formula & system & functional & remark & Bader charge of Ir (ground state) [e] & Bader charge of Ir (with the core hole, counting its charge) [e] \\
\hline
adsorbate-free Ir(111) & surface Ir atom (bonded to H and 9 Ir; level with the adsorbate-free surface's top heavy atom; one of 2 alike) beside reacted SiHMe3 (split into C3H9Si (on Ir) and H (on Ir)), coverage 0.98 per nm² & r2SCAN on r2SCAN+rVV10 geometries & other products may be lower & -0.03 & -0.19 \\